First-principles data

crystal	symmetry	system	functional	remark	result
chromous iodide	P2$_{1}$	-	HSE06	-	net moment 0.00 μB/atom
GaAl$_{2}$PAs$_{2}$	I-4m2	(001)-plane biaxial strain: +2%	PBE	doubtful	mean electronic relative permittivity 10.56; long-wavelength refractive index (mean over directions) 3.249
In2PAs	P-4m2	at 2 GPa	PBE	without LO-TO splitting	top optical phonon 296 cm-1
La$_{2}$Ag$_{3}$Ni$_{3}$Al$_{4}$	Amm2	-	PBE	-	density of states within about 0.4 eV of the Fermi level 0.659 states/eV per atom
C14 Laves phase TiFe$_{2}$	P6$_{3}$/mmc	+2% biaxial strain in (11-20), no Poisson relaxation	PBEsol	doubtful	energy relative to the unstrained cell 12.30 meV/atom
Cs$_{2}$CuInBr$_{6}$	I4/mmm	+1.5% biaxial strain in (110), no Poisson relaxation	PBE	-	energy relative to the unstrained cell 1.217 meV/atom; mean in-plane stress, positive in tension 0.420 GPa
ordered Hf$_{0.25}$Ti$_{0.75}$Si	Pm	-1.5% uniaxial strain parallel to [100]	PBEsol	-	lattice constant a 4.959 Å; lattice constant b 3.663 Å; lattice constant c 6.595 Å; density 6.022 g/cm³; mean distance to the nearest neighbour 2.482 Å; shortest distance from Hf to its first shell of neighbours 2.580 Å
Sn$_{3}$S$_{2}$Se$_{4}$	P-3m1	P-3m1 ordered phase, 33% dissimilar pairs	PBE+rVV10L	-	theoretical smallest direct gap 0.832 eV